First-principles data

BiSO [I4/mmm]
functional: r²SCAN+D4
volume: 18.7 Å³ per atom